{"formula": "hexagonal pentatitanium trisilicide", "sg": "P6₃/mcm, hexagonal", "case": "Heᵢ center, most stable site, He next to 3 Ti", "xc": "r2SCAN", "nearest He–Ti separation [Å]": 1.94, "d(He–nearest ideal Ti site) [Å]": 1.86}
{"formula": "TiC", "sg": "Fm-3m", "case": "interstitial He, most stable site, He takes a site of C and pushes that atom out, He next to 6 Ti and 4 C, host C displaced off the lattice sites", "xc": "r2SCAN", "nearest He–Ti separation [Å]": 2.10, "nearest He–C separation [Å]": 2.46, "off-centre distance of helium from the closest ideal carbon site (vacated) [Å]": 0.51}